Calculated properties

We ran PBE0 on Ag2ScGaSe4 in I-4 and found that its lowest zone-centre optic mode frequency (negative when imaginary) is 29.74 1/cm. We ran DFT (PBEsol) on Be₃Zn₅S₅Se₃ in P3m1, no. 156 and found that its lowest zone-centre optic mode frequency (negative when imaginary) is 32.51 1/cm, its average electronic part of the relative permittivity is 6.293, its zero-frequency electronic refractive index (directional average) is 2.509 and its birefringence (n_e − n_o) is 0.013. When CuHg₂AlSe₄ in I-4, no. 82 is calculated with DFT (PBEsol), the lowest zone-centre optic mode frequency (negative when imaginary) is 30.03 1/cm and the lattice contribution to the thermal conductivity normal to the c axis at room temperature is 1.293 W/(m·K). We ran PET-OMat-S (machine-learned potential) on Sr2Ca2Sb2S in I4/mmm and found that its lowest zone-centre optic mode frequency (negative when imaginary) is 44.53 1/cm. When CoNi₂Cu in P4/mmm, no. 123 is calculated with SevenNet-0 (machine-learned potential), the lowest zone-centre optic mode frequency (negative when imaginary) is 108.6 1/cm. When SnCSi in Imm2 is calculated with r2SCAN meta-GGA, the lowest zone-centre optic mode frequency (negative when imaginary) is 91.37 1/cm. We ran DFT (PBEsol) on NaGeH in P2₁/m, no. 11 and found that its lowest zone-centre optic mode frequency (negative when imaginary) is 111.7 1/cm. When Sb2S2Te in R3m is calculated with rVV10, the lowest zone-centre optic mode frequency (negative when imaginary) is 35.20 1/cm. When Hf₂PtS₂Se₄ in P3m1, no. 156 is calculated with rVV10, the lowest zone-centre optic mode frequency (negative when imaginary) is 20.08 1/cm. When hexagonal-diamond Ge is calculated with GFN1-xTB (tight binding), the lowest zone-centre optic mode frequency (negative when imaginary) is 48.97 1/cm. We ran DFT (PBEsol) on NbPd2Al in P4/mmm and found that its lowest zone-centre optic mode frequency (negative when imaginary) is 116.6 1/cm. We ran SevenNet-0 (machine-learned potential) on ordered Cd₀.₂Hg₀.₄Zn₀.₄Se in R3m, no. 160 and found that its lowest zone-centre optic mode frequency (negative when imaginary) is 19.80 1/cm. When TiMnCoSn in F-43m, no. 216 is calculated with PET-OMat-S (machine-learned potential), the lowest zone-centre optic mode frequency (negative when imaginary) is 218.4 1/cm. We ran PET-OMat-S (machine-learned potential) on PtRh2Al4 in Cmmm and found that its lowest zone-centre optic mode frequency (negative when imaginary) is 107.3 1/cm. When Na2BaSrSb2 in P-4m2 is calculated with HSE06 hybrid DFT, the lowest zone-centre optic mode frequency (negative when imaginary) is 52.42 1/cm. When Pb₃SnS₄ in R-3m, no. 166 (in the Pb₃SnSe₄ lattice) is calculated with r2SCAN meta-GGA, the lowest zone-centre optic mode frequency (negative when imaginary) is -99.21 1/cm. We ran r2SCAN meta-GGA on MgCd3S2Se2 in R3m (+2% biaxial strain in the (0001) plane) and found that its lowest zone-centre optic mode frequency (negative when imaginary) is 39.76 1/cm. We ran DFT-LDA on ScInPbCl₆ in P312, no. 149 (in the ScInPbBr₆ lattice) and found that its lowest zone-centre optic mode frequency (negative when imaginary) is 20.67 1/cm. When ordered Mg₀.₈₇₅Zn₀.₁₂₅O in R-3m, no. 166 is calculated with DFT (PBEsol), the lowest zone-centre optic mode frequency (negative when imaginary) is 83.47 1/cm, the directionally averaged lattice thermal conductivity κ_L at room temperature is 16.32 W/(m·K), the lattice contribution to the thermal conductivity normal to the c axis at room temperature is 19.52 W/(m·K), the κ_L,c(300 K) is 9.916 W/(m·K) and the orientation-averaged phonon thermal conductivity at room temperature for isotopically pure material is 17.34 W/(m·K). We ran PET-OMat-S (machine-learned potential) on Rh2AgGe in P4/mmm and found that its lowest zone-centre optic mode frequency (negative when imaginary) is 48.87 1/cm. When Cd₂AsCl in I-42d, no. 122 is calculated with PBEsol+D3, the lowest zone-centre optic mode frequency (negative when imaginary) is 12.79 1/cm. When AuCu₅ in P-62m, no. 189 is calculated with DFT (PBEsol), the lowest zone-centre optic mode frequency (negative when imaginary) is 96.37 1/cm. We ran PET-OMat-S (machine-learned potential) on NiCo₂GeSi₂ in P4mm, no. 99 (in the RuCo₂GeSi₂ lattice) and found that its lowest zone-centre optic mode frequency (negative when imaginary) is 45.13 1/cm. When Hg₂Cd₄S₃Se₃ in P3m1, no. 156 is calculated with HSE06 hybrid DFT, the lowest zone-centre optic mode frequency (negative when imaginary) is 19.92 1/cm.